DFT results

FePt2Ni (space group P4/mmm), +1% biaxial strain in the (001) plane by EAM (force field) => volume 13 Å³/atom
ordered Zn0.5Cd0.5Te (space group P3m1, no. 156) by rVV10 => density 5.062 g/cm³, mean distance to the nearest neighbour 2.723 Å, lattice constant a 4.496 Å, lattice constant c 16.22 Å, mean distance from the Zn site to its 3 nearest neighbours 2.660 Å
TiV2Cu (space group F-43m, no. 216) by DFT-r2SCAN => density 6.532 g/cm³, mean distance to the nearest neighbour 2.602 Å, lattice constant a 6.008 Å, mean distance from the Cu site to its 8 nearest neighbours 2.602 Å
BaCrNiAs2 (space group I-4m2, no. 119) by PBEsol+SOC => density of states within about 0.2 eV of the Fermi level 0.520 states/eV per atom, largest spin moment on one atom 2.340 μB, largest orbital moment on one atom, in size 0.038 μB